DFT results

crystal & space group & theory & shear modulus G [GPa] & Young's modulus E [GPa] & Poisson ratio (ν) & density [g/cc] & bulk modulus −V(∂P/∂V) [GPa] & Ranganathan–Ostoja-Starzewski anisotropy index \\
\hline
ZrCoCu & Cmcm & r2SCAN meta-GGA & 57.6 & 155 & 0.34 & 8.18 & 165 & 0.54 \\
La4IrSn8 & Pmm2 & r2SCAN meta-GGA & 30.7 & 78.2 & 0.27 & 7.59 & 55.6 & 0.61 \\
LuFe2B2 & I4/mmm & r2SCAN meta-GGA & 101 & 258 & 0.28 & 9.30 & 194 & 4.4 \\
Ag7Zr6F31 & R-3 & r2SCAN meta-GGA & 27.8 & 75.7 & 0.36 & 5.73 & 88.0 & 0.16 \\